First-principles data

With r2SCAN on HSE06 geometries, we obtain for a pair made of a nitrogen-for-oxygen substitution and a nitrogen-for-oxygen substitution (N(O)–N(O)) in cubic yttria (Ia-3) (charge -1, spin 1/2, about C2 symmetry, nucleus: Y with 5 O at 2.24 to 2.37 Å and 1 N at 2.28 Å, 2.28 Å from the atom with the most spin, mean of 2 alike) (remark: this charge is never the stable one) a spin-up minus spin-down electron count in the atom's Voronoi cell of -0.003 electrons.